DFT results

| Formula | Symmetry | System | experimental value | Functional | Result |
|---|---|---|---|---|---|
| MgWSiN4 | R3 | non-spin-polarized | - | r2SCAN | shear modulus G 56 GPa; Young's modulus 149 GPa |
| Co2Al3 | I4/mmm | - | - | r2SCAN | mass density 5.42 g/cm3; energy above the convex hull of competing phases 19 meV per atom; cohesive energy of the solid 4.50 eV atom⁻¹; DOS at the Fermi level 0.24 per eV per atom |
| CdAl3Sb4 | I-42m | (211) surface | - | r2SCAN | surface energy 0.53 J/m² |
| B2O3-II | - | temperature: 300 | B2O3 (amorphous): thermal conductivity 0.52 W/(m K) (298 K, hot-wire) | Boltzmann equation in the hybrid HSE06 | orientationally averaged κph at T = 300 K from the BTE with HSE06 force constants 120.50 W/(m K); lattice thermal conductivity along the least conductive direction at 300 K (BTE, HSE06) 108.63 W/(m K); ratio of κL along the most conductive direction to that along the least conductive at 300 K (Boltzmann transport, HSE06) 1.17; average phonon linewidth-to-frequency ratio at 300 K from the Boltzmann transport equation with HSE06 0.32 %; off-diagonal share of the lattice thermal conductivity at 300 K in an HSE06 BTE calculation 0.29 % |
| CaOs6Si4 | P-6m2 | - | - | r2SCAN | formation energy -0.22 eV atom⁻¹ |
| bixbyite In2O3 | Ia-3 | - | electronic permittivity 4.5 | r2SCAN | electronic part of the relative permittivity (εel) 4.32; lowest zone-center optical phonon frequency 98 cm^-1; highest zone-centre phonon wavenumber with the longitudinal-optical (LO) correction 620 cm^-1; average polar-mode frequency ⟨ω⟩ 348 cm^-1 |
| Ag3Pb2Si3P6 | I-43m | - | - | Meep, on r²SCAN with the gap of HSE06 | wire-grid polarizer extinction ratio at 365 nm 53.7 dB; wire-grid polarizer transmittance at 365 nm 59 % |
| Sr2BiI | R-3m | temperature: 900, bands: hse06, carriers: electrons, doping: 19 | - | strained cells' levels (r²SCAN, without spin-orbit coupling) | conduction-band deformation potential 3.1 eV |